Calculated properties

Task: estimate the CCSD(T)//PBE0-D3(BJ) result for the gas-phase reaction SeH(nPr) → Se + C3H8 (remark: not checked against measurements).
Answer: 298 K reaction enthalpy 152.2 kJ/mol

Q: What does r²SCAN-D4//ωB97X-D3(BJ) give for the gas-phase oxidative addition RhCl(CO)2 + CH3OH → RhH(CH3O)Cl(CO)2 (remark: the same calculation in ωB97M-V missed its lab check on transition metals' reaction enthalpies)?
A: The ΔHr(T = 298 K) is 6.5 kJ/mol.

Task: estimate the RPBE on rescaled r²SCAN geometries result for a Cl interstitial (Clᵢ) in cubic titanium(III) nitride (TiN) [Fm3̄m] (Cl kicks out one N and occupies its site, HCl and H₂ partial pressures of 1 bar each, neglecting compound formation) (remark: not checked against measurements; the small cell strains the interstitial, raising its energy).
Answer: base-10 logarithm of the solid solubility of chlorine at 100 °C in atoms per matrix atom -127.9, base-10 logarithm of the solid solubility of chlorine at 400 °C in atoms per matrix atom -72.9 and base-10 logarithm of the solid solubility of chlorine at 800 °C in atoms per matrix atom -47.3

Task: estimate the rev-vdW-DF2 result for CH₂CC on the Si-terminated C49-TiSi₂(021) surface (a < c < b) (remark: this method missed its lab check).
Answer: formation energy (reference species: CH₄(g), H₂(g)) 3.67 eV

Q: What does r²SCAN+rVV10 give for C6H6 adsorbed on clean Ru(0001) surface (supercell area of 1.01 nm²)?
A: The shortest C–Ru distance between the molecule and the surface (C in the molecule, Ru in the surface) is 2.14 Å, the Δd/d0 of the molecule's most elongated C-C bond upon adsorption is 4 % and the net Bader charge of the adsorbed molecule is -0.39 e.

Q: What does LAK on r²SCAN geometries give for an In atom (bonded to 5 O at 2.01 to 2.17 Å) in a-InGaZnO₄ (cooling rate 270 K/ps) (undefected host, quenched structure no. 2) (remark: such values missed their lab check, which had only other elements; a learned potential made the glass; the sign means little, as η is near 1)?
A: The ¹¹⁵In C_Q is -181 MHz.

Q: What does optB88-vdW//r²SCAN+rVV10 give for the reaction MoCl5 → MoCl4* + Cl* at a full inhibitor layer of aniline (bound by aniline + OH* → C6H6N* + H2O; 3.6 per nm²) on wurtzite CoO(0001) with 5.7 bridging OH per nm² (a model of native cobalt oxide) (supercell area of 1.40 nm²) (remark: not checked against measurements; other bonds change too; this method nearly closes the oxide's gap)?
A: The final-state energy with products adsorbed, relative to reactants at infinite separation is -2.63 eV.

Task: estimate the RPBE ΔSCF on r²SCAN+rVV10 geometries result for an O atom (bonded to H and O, and to Ru of the surface) of intact adsorbed H2O2 on bare RuAl(110) (coverage 1.00 per nm²) (remark: not checked against measurements; at best metastable, as a reacted form is lower).
Answer: O 1s binding energy shift vs. O bound to H and O in gaseous H₂O₂, after adding the work function of the adsorbate-free surface -3.18 eV

Q: What does harmonic transition-state theory on r²SCAN+rVV10//rev-vdW-DF2 give for the reaction Ta(NH2)Cp(CO)* → TaCp(NH)(CO)* + H* on N-terminated ε-TaN(10-11) (remark: the same calculation in rev-vdW-DF2 missed its lab check on barriers)?
A: The base-10 logarithm of the forward reaction rate constant in s⁻¹ at 200 °C is 2.9, the base-10 logarithm of the forward reaction rate constant in s⁻¹ at 300 °C is 4.7, the base-10 logarithm of the forward reaction rate constant in s⁻¹ at 400 °C is 6.0 and the common logarithm of the rate constant of the back reaction in s⁻¹ per site, at 300 °C and unit coverages is -2.9.

Q: What does RPBE//rev-vdW-DF2 give for the surface reaction Al(N(CH₃)₂)2(ads) → Al(N(CH₃)₂)(ads) + N(CH₃)₂(ads) on IrAl(110) with Al/Ir termination (remark: this method puts whole depositions too far uphill)?
A: The reaction energy for separately adsorbed reactants and products is 0.31 eV.

Task: estimate the RPBE result for a Si dangling bond back-bonded to three O atoms near the interface of SiO₂ on Si₀.₇₅Ge₀.₂₅(001) strained to Si (3.6 Å into the amorphous SiO2 from interface 2, total charge 0, reaction: Si• + HCl → Si-Cl + H) (remark: one path at one site in one model; the released atom ends up bonded, not free; an end point may not be fully relaxed; not checked against measurements).
Answer: relative energy of the final state (zero: separated neutral dangling bond and HCl gas molecule) -0.95 eV and ΔE of reaction, isolated reactants to isolated products -0.04 eV

Task: estimate the r²SCAN+rVV10 result for rock salt-type AlN:B (16.7% of cations) (fully relaxed, single Al₄₀B₈N₄₈ SQS) (remark: not checked against measurements).
Answer: lattice constant a 4.041 Å

Q: What does ωB97M(2)//PBE0-D3(BJ) give for the gas-phase reaction BiH2(NEtMe) → BiH + HNEtMe (remark: not checked against measurements; the products need a change of spin)?
A: The Δ‡H at 298 K (one step) is 133.3 kJ/mol.

Task: estimate the HSE06 on r²SCAN geometries result for a Zn atom (bonded to 4 O at 1.96 to 2.00 Å) in amorphous gallium-zinc oxide (1:5 Ga:Zn) (undefected host, quenched structure no. 1) (remark: such values missed their lab check; a learned potential made the glass).
Answer: QCC C_Q for Zn-67 15.9 MHz

Task: estimate the rev-vdW-DF2 result for HF* dissociation to F* and H* on the Co(0001) surface (remark: this method missed its lab check).
Answer: Ea from the adsorbed reactant 0.47 eV and energy of the activated complex relative to the reactant in the gas phase 0.30 eV

Q: What does r²SCAN on r²SCAN+rVV10 geometries give for one NO molecule in amorphous SiO₂ network (remark: not checked against measurements; a learned potential made the glass; the search can miss sites where the gas takes an electron or reacts)?
A: The energy barrier for permeation from the gas phase to the highest saddle point on the most favourable path through the glass, median across 5 simulation cells is 0.78 eV and the energy barrier for diffusion along the easiest path through the glass (highest point minus lowest-energy site, median of 5 supercells) is 0.90 eV.